DFT results

Q: What does DFT-r2SCAN give for LiLa2VO6 (P21/c)?
A: The total magnetic moment per atom is 0.00 μB/atom.

Q: What does DFT-r2SCAN give for SrZr2SnS6 (Pmc21)?
A: The total magnetic moment per atom is 0.00 μB/atom.

Q: What does DFT-r2SCAN give for HfRhP (Pnma)?
A: The total magnetic moment per atom is 0.00 μB/atom.

Q: What does r2SCAN+U give for K4MgCr2F11 (P4_2/mmc)?
A: The total magnetic moment per atom is 0.00 μB/atom.

Q: What does r2SCAN+rVV10 give for MoBr2Cl (Cmc2_1)?
A: The total magnetic moment per atom is 0.00 μB/atom.

Task: estimate the DFT-PBE result for Sc2MgZn2 (P4/mbm).
Answer: total magnetic moment per atom 0.00 μB/atom

Q: What does DFT-r2SCAN give for Na2V3O6 (Cm)?
A: The total magnetic moment per atom is 0.45 μB/atom.

Task: estimate the DFT-r2SCAN result for PtSiS (Pc).
Answer: total magnetic moment per atom 0.00 μB/atom

Q: What does DFT-r2SCAN give for K2Bi3Te6 (C2/m)?
A: The total magnetic moment per atom is 0.00 μB/atom.

Task: estimate the r2SCAN+U result for MnHf(BO3)2 (C2).
Answer: total magnetic moment per atom 0.00 μB/atom

Task: estimate the DFT-HSE06 result for LiBeAs (F-43m).
Answer: total magnetic moment per atom 0.00 μB/atom

Task: estimate the r2SCAN+U result for MnB2O4 (Pc).
Answer: total magnetic moment per atom 0.00 μB/atom

Task: estimate the DFT-r2SCAN result for MgBe5SiC4 (P-42m).
Answer: total magnetic moment per atom 0.00 μB/atom

Q: What does r2SCAN+U give for Ag3V2F14 (P3) (remark: the magnetic order is undecided)?
A: The total magnetic moment per atom is 0.05 μB/atom.

Task: estimate the DFT-PBE result for Zr2BBr2 (P-3m1).
Answer: total magnetic moment per atom 0.00 μB/atom

Q: What does HSEsol give for K2BaSbH (P4/mmm)?
A: The total magnetic moment per atom is 0.00 μB/atom.